Calculated properties

Q: What does MACE-MPA-0 (machine-learned potential) give for Ni₅Au₇AgIn₃ (space group Amm2, #38)?
A: The formation energy is 0.00 eV/atom.

Task: estimate the GGA-PBE result for WO₃ (space group P4̄2₁m, #113) (-1% isotropic strain within the (001) plane).
Answer: lattice constant a 7.570 Å, lattice constant c 3.978 Å, density 6.755 g/cm³, mean distance to the nearest neighbour 1.809 Å, shortest distance from W to its first shell of neighbours 1.773 Å and longest distance from W to its first shell of neighbours 2.209 Å
When unstrained WO3 (P21/c) is measured, the density is 7.16 g/cm³.

Q: What does GGA-PBE give for HfZr₂Al (space group Fm3̄m, #225)?
A: The lowest optical phonon at the zone centre (negative if imaginary) is 111.9 cm⁻¹.

Task: estimate the GGA-PBEsol result for MnFeGe₄ (space group I422, #97) (-1% isotropic strain within the (100) plane).
Answer: density of states within about 0.2 eV of the Fermi level 0.521 states/eV per atom, spin polarisation near the Fermi level -19.33 %, largest spin moment on one atom 1.321 μB, energy relative to the unstrained cell 3.098 meV/atom and mean in-plane stress, positive in tension -3.599 GPa